crystal & symmetry & theory & result \\
\hline
C5H13ClN2O & P21 & r²SCAN+rVV10 shifted to the HSE06 gap & optical absorption edge at 1 μm⁻¹ (direct transitions only) 6.83 eV; calculated absorption threshold measured from the band-gap energy 0.07 eV; optical absorption edge at 10 μm⁻¹ (direct transitions only) 7.16 eV; direct-transition absorption coefficient α(589 nm) 0.00 per μm; photovoltaic efficiency limit of a 0.5 μm film from direct optical transitions 0.0 % \\
H$_4$PdSr$_2$ & Pnma, no. 62 & r2SCAN & B/G 1.66; longitudinal speed of sound 4.34 km s⁻¹; transverse sound velocity 2.51 km s⁻¹; mean sound velocity v$_m$ 2.79 km s⁻¹; characteristic Debye temperature Θ 340 K; glass limit of κ$_{lat}$ 0.88 W/(m K) \\
Sr2La3CoFe4O15 & R3m & r²SCAN+U & Fe–O nearest-neighbor distance 1.89 Å; Co–O nearest-neighbor distance 1.90 Å; La–O nearest-neighbor distance 2.60 Å; Sr–O nearest-neighbor distance 2.65 Å \\
AuBaCa & Pbca, no. 61 & r2SCAN & magnitude of e²qQ/h at the Ca site 1.41 MHz; highest NQR transition frequency for Ca 0.300 MHz \\
Na$_{2}$CeVF$_{8}$ & No. 10 & r²SCAN+U shifted to the HSE06 gap & optical absorption edge at 1 μm⁻¹ (direct transitions only) 5.55 eV; calculated absorption threshold measured from the band-gap energy 2.70 eV; optical absorption edge at 10 μm⁻¹ (direct transitions only) 7.24 eV; direct-transition absorption coefficient α(589 nm) 0.00 per μm; photovoltaic efficiency limit of a 0.5 μm film from direct optical transitions 0.0 % \\
Ni$_7$Sc$_3$Si$_4$ & C2/m, no. 12 & r2SCAN & imaginary part of the interband dielectric function at 3 eV 12; imaginary part of the interband dielectric function at 5 eV 7.7 \\
Ca$_2$RuSn$_3$ & P6$_3$/mmc, no. 194 & r2SCAN & Ca 3d partial density of states at the Fermi level per eV per Ca atom 0.085; Ru 4d partial density of states at the Fermi level per eV per Ru atom 0.30; Sn 5s partial density of states at the Fermi level per eV per Sn atom 0.042; Sn 5p partial density of states at the Fermi level per eV per Sn atom 0.071 \\
MgZrAu4 & C2/m & r2SCAN & average Bader charge of Mg 1.64 e; average Bader charge of Zr 1.86 e; average Bader charge of Au -0.88 e \\
Al$_{12}$Pt$_7$Y$_2$ & P-6, no. 174 & r2SCAN & reflectance (λ = 450 nm) 48 %; reflectance (λ = 550 nm) 51 %; reflectance (λ = 633 nm) 54 %; reflectance (λ = 650 nm) 55 % \\
BaIr2Ga2 & I4/mmm & r2SCAN & unscreened free-electron (Drude) plasma energy 2.66 eV; minimum Drude plasma frequency over polarization directions 2.45 eV; energy of the lowest-lying plasmon 12.29 eV; opaque-surface solar absorptance α$_{sol}$ 45 %; fraction of daylight transmitted by a 10-nm-thick film 25 %; width of the hyperbolic region 0.00 eV \\
CaCuY & I4mm, no. 107 & r2SCAN & principal component of the electric field gradient at the copper site 0.19 ×10²¹ V/m²; asymmetry parameter η of the Cu EFG tensor 0.00; magnitude of e²qQ/h at the Cu site 1.00 MHz; highest NQR transition frequency for Cu 0.501 MHz \\
Mg14MnTiO16 & Pmmm & HSE06 & calculated band gap 1.62 eV \\